Calculated properties

A Mg dopant on a Hf site complexed with a S dopant on an O site in m-HfO₂ (charge -1, spin 1/2, on the O site with 3 Hf at a mean 2.08 Å, about C1 symmetry, nucleus: Hf with 6 O at 2.09 to 2.22 Å and 1 S at 2.47 Å, 2.47 Å from the atom with the most spin) was studied in DD-PBE0 on HSE06 geometries (remark: this charge is never the stable one), where its net spin on the atom (in its Voronoi cell) equals 0.002 electrons.